Formula & Space group & Case & Method & Remark & H − H(CsCl-type) [meV/atom] \\
\hline
Co1 Fe1 & R$\bar{3}$m, #166 & pressure: 7.5 GPa & r2SCAN & doubtful: it includes the strain energy of another functional's geometry & 247.2 \\
L10 PtMn & - & pressure: 10 GPa, input structure: P4/mmm & PBE & doubtful: it includes the strain energy of another functional's geometry & -16.01 \\